DFT results

When As_Ba in tetragonal perovskite barium titanate is calculated with r2SCAN with HSE06 band edges (remark: the perfect host is probably unstable at 0 K; a further charge may be stable), the lowest stable charge is 0.00 e.
When W_i in ordered InAs0.25P0.75 (space group P-43m) (atomically ordered alloy) is calculated with HSE (remark: a lower state may be missing; a further charge may be stable; this method missed its lab check), the lowest stable charge is 0.00 e.
When Zr_Y in yttrium aluminum garnet (YAG) is calculated with r2SCAN with HSE06 band edges (remark: a charge may not be stable; the carriers may be the host's own; this method missed its lab check), the lowest stable charge is -1 e.
When Au_Zn in zinc orthostannate (space group P4_122) (at the 4c position, 4 × O at ⟨d⟩ = 1.99 Å) is calculated with DD-RSH-CAM (remark: a further charge may be stable; this method missed its lab check), the lowest stable charge is -1 e.
We ran DD-RSH-CAM on Ru_Zr in ferroelectric orthorhombic zirconia and found that its lowest stable charge is -4 e.
When C_i in rhombohedral bismuth telluride is calculated with r2SCAN+rVV10 with HSE06 band edges (remark: a lower state may be missing; a further charge may be stable; this method missed its lab check), the lowest stable charge is -2 e.
When interstitial Ru in zinc-blende GaAs (space group F-43m) is calculated with DD-RSH-CAM (remark: a lower state may be missing; this method missed its lab check), the lowest stable charge is 0.00 e.
When Ta on Hf's site in HfZrO4 (space group Cmmm) is calculated with HSE (remark: a charge may not be stable; the carriers may be the host's own; a further charge may be stable; this method missed its lab check), the lowest stable charge is -3 e.
When Cr_Ga in ordered Ga0.125Al0.875N (space group Cm) (atomically ordered alloy) is calculated with DD-RSH-CAM (remark: a charge may not be stable; this method missed its lab check), the lowest stable charge is -2 e.
When B on Sb's site in orthorhombic Sb2Se3 (space group Pnma) (on the 4c site with 6 Se neighbours at a mean 2.95 Å) is calculated with r2SCAN+rVV10 with HSE06 band edges (remark: a further charge may be stable; a charge may not be stable; a lower state may be missing), the lowest stable charge is -2 e.
When Ag_Y in cubic yttrium oxide (Wyckoff 8a site, 6-fold coordinated by O, mean neighbour distance 2.28 Å) is calculated with DD-RSH-CAM (remark: a charge may not be stable; the carriers may be the host's own), the lowest stable charge is -4 e.
When interstitial Fe in zinc-blende GeSi (space group F-43m) is calculated with DD-RSH-CAM (remark: a lower state may be missing; this method missed its lab check), the lowest stable charge is 0.00 e.
When Mo_i in zinc-blende boron phosphide (space group F-43m) is calculated with HSE (remark: a lower state may be missing; this method missed its lab check), the lowest stable charge is 0.00 e.
We ran HSE on P_In in zinc-blende indium antimonide (space group F-43m) (remark: a further charge may be stable; this method missed its lab check) and found that its lowest stable charge is 0.00 e.
We ran DD-RSH-CAM on Mo_i in monoclinic hafnium oxide (space group P2_1/c) (remark: a lower state may be missing; a further charge may be stable; this method missed its lab check) and found that its lowest stable charge is 0.00 e.
We ran HSE on Au_Ge in diamond-cubic germanium (space group Fd-3m) (remark: a further charge may be stable; this method missed its lab check) and found that its lowest stable charge is -1 e.
When interstitial Ag in α-quartz SiO2 (space group P3221) is calculated with r2SCAN with HSE06 band edges (remark: a lower state may be missing; a further charge may be stable), the lowest stable charge is -1 e.
When Ta_Al in YAl3N4 (space group Cm) (chemically ordered alloy, 2a site, 4 N neighbors, mean bond length 1.95 Å) is calculated with HSE (remark: a charge may not be stable), the lowest stable charge is -1 e.
We ran r2SCAN with HSE06 band edges on Ni on Al's site in wurtzite AlN (space group P63mc) (remark: this method missed its lab check) and found that its lowest stable charge is -2 e.
We ran DD-RSH-CAM on Sn on Pb's site in PbZrO3 (space group Pbam) (on the 4g site with 4 O neighbours at a mean 2.50 Å) (remark: a charge may not be stable; the carriers may be the host's own) and found that its lowest stable charge is -2 e.
We ran DD-RSH-CAM on Ga_W in tungstenite (tungsten disulfide) (space group P6_3/mmc) (remark: this method missed its lab check) and found that its lowest stable charge is -2 e.
When C_i in arsenic triselenide (space group C2/m) is calculated with HSE (remark: a lower state may be missing; this method missed its lab check), the lowest stable charge is -2 e.
When Ag_i in magnesium oxide (space group Fm-3m) is calculated with DD-RSH-CAM (remark: a lower state may be missing; a further charge may be stable; this method missed its lab check), the lowest stable charge is -1 e.
When Zn_Sr in cubic strontium titanate is calculated with HSE, the lowest stable charge is 0.00 e.
We ran r2SCAN+rVV10 with HSE06 band edges on As on Mo's site in 2H-MoTe2 (space group P63/mmc) (remark: a charge may not be stable; this method missed its lab check) and found that its lowest stable charge is -2 e.
We ran DD-RSH-CAM on W_i in cubic gallium antimonide (remark: a lower state may be missing; a further charge may be stable; this method missed its lab check) and found that its lowest stable charge is 0.00 e.
We ran HSE on Sn_Se in zinc-blende ZnSe (remark: a further charge may be stable; a charge may not be stable) and found that its lowest stable charge is -2 e.
When interstitial Si in C (space group Fd-3m) is calculated with HSE (remark: a lower state may be missing; a charge may not be stable; this method missed its lab check), the lowest stable charge is -2 e.
When Mn_Ga in α-gallium oxide (space group R-3c) is calculated with HSE (remark: this method missed its lab check), the lowest stable charge is -1 e.
When Co_Mg in magnesium aluminate spinel (space group Fd-3m) is calculated with HSE (remark: a further charge may be stable; this method missed its lab check), the lowest stable charge is -1 e.
When Si_i in CuAu-ordered Ga0.5Al0.5As (atomically ordered alloy) is calculated with r2SCAN with HSE06 band edges (remark: a further charge may be stable; a lower state may be missing), the lowest stable charge is 0.00 e.
We ran r2SCAN+rVV10 with HSE06 band edges on Er_W in 2H-tungsten diselenide (space group P6_3/mmc) (remark: a charge may not be stable; this method missed its lab check) and found that its lowest stable charge is -3 e.